Crystal	Symmetry	Method	Reflection dip wavelength λ_dip [nm]	Reflectance at the dip [%]
Ca2Pt2In3Ga	Cm, No. 8	DFT (r2SCAN)	520	48